- Br4P3SbZn4 in Cm: DFT (LDA) (remark: doubtful: it includes the strain energy of another functional's geometry) heat of formation -0.62 eV per atom
- Ca2Co2Mg in Immm: PET-OMat-S (machine-learned potential) isotropic shear modulus μ (Hill approximation) 25.86 GPa, isotropic Young's modulus in the Voigt–Reuss–Hill (VRH) scheme 66.32 GPa, ν_VRH 0.282, longitudinal wave velocity of the polycrystalline aggregate 4.895 km/s, transverse sound velocity vt of the polycrystalline aggregate 2.696 km/s, Debye temperature (elastic) 325.5 K
- LiAs3O8 in C2/m: DFT (r2SCAN) (remark: doubtful) hole eff. mass (directional harmonic avg.) 2.414 m_e
- Ge5S8Sn3 in Cm: DFT-PBEsol crystal density 4.860 g/cm³, avg. NN distance rNN 2.612 Å, a 6.800 Å, lattice constant b 3.859 Å, cell parameter along the c axis 25.49 Å, cell angle beta (conventional cell) 94.52 degrees